Calculated properties

Compound & Space group & System & Method & Result \\
\hline
orthorhombic BaSiO$_3$ & - & at 3 GPa & DD-r2SCANH & theoretical smallest direct gap 8.487 eV \\
orthorhombic CuC$_2$N$_3$ & Cmcm & - & mTASK & theoretical smallest direct gap 3.087 eV \\
trigonal Y$_3$PtCd$_2$ & P$\bar{3}$m1 & - & SevenNet-0 (machine-learned potential) & shear modulus (Hill average) 11.65 GPa; Young's modulus (Hill average) 33.23 GPa; elastic constant C11 89.44 GPa; elastic constant C12 72.71 GPa; elastic constant C13 63.64 GPa; elastic constant C33 97.89 GPa \\
cubic MnAgCuAl & F$\bar{4}$3m & (001) plane strained biaxially by -1% & DFT (LDA) & density of states within about 0.2 eV of the Fermi level 0.348 states/eV per atom; mean Fermi velocity 7.433 10⁵ m/s; spin polarisation near the Fermi level -5.37 %; largest spin moment on one atom 3.326 μB; magnetocrystalline anisotropy (positive for an easy axis) -0.003 meV/atom; magnetocrystalline anisotropy per volume (positive for an easy axis) -0.034 MJ/m³ \\